Simulation summary

According to HSE06, Pb3O4 (Pbam) (at 3 GPa) has a calculated E_gap of 1.86 eV. Measurements on Pb3O4 (red lead, P42/mbc) at ambient pressure find a band gap of 2.14 eV.
At the r2SCAN+rVV10 level, K2LiScBr6 (I4/m) shows a calculated E_gap of 3.55 eV.
At the optB88-vdW level, hexagonal AlGaRh2Ti2 (P-6m2) shows a calculated E_gap of 0.00 eV.
At the HSE03 level, tetragonal FeO4Sb (I4_1md) (+2.4% (001) biaxial strain, out-of-plane dimension fixed) shows a calculated E_gap of 2.50 eV.
According to HSE06@PBE, hexagonal SZn (P6_3mc) has a calculated E_gap of 3.32 eV. In the lab, SZn (β (cubic)) shows a band gap of 3.6 eV (direct).
According to HSE06, tetragonal RhSc (P4/mmm) has a calculated E_gap of 0.00 eV. When RhSc (CsCl type, Pm-3m) is measured, the band gap is 0 eV (a metal, no gap).
At the M11 level, orthorhombic NO3Sr2Ta (Immm) (under 8 GPa pressure) shows a calculated E_gap of 7.02 eV.
At the r2SCAN0 level, CuC2N3 (Pnma) shows a calculated E_gap of 5.02 eV.
According to HSE06, a sheet of GeBiSbS4 has a calculated E_gap of 0.53 eV.
At the TASK level, trigonal HgSeSnTe (P3m1) (remark: doubtful: so small a gap may close between the k-points) shows a calculated E_gap of 0.04 eV.
At the MS0 level, tetragonal AlMgPt2 (P4/mmm) shows a calculated E_gap of 0.00 eV.
At the HSEsol level, tetragonal BaBi2Ca4P2Sr (I4mm) shows a calculated E_gap of 1.54 eV.
At the SCAN0 level, rhombohedral CCl6Ga4O (R3m) shows a calculated E_gap of 4.59 eV.
At the M05-2X level, SiO2 (P6222) (+1.2% uniaxial strain along [0001]) shows a calculated E_gap of 10.69 eV. In the lab, unstrained SiO2 (amorphous, fused silica) shows a band gap of 9.0 eV (298 K).
According to N12, tetragonal Al4Fe2IrRh (P4/mmm) has a calculated E_gap of 0.00 eV.
At the HSE06 level, tetragonal Li2MoNaO4 (I-4) shows a calculated E_gap of 2.28 eV.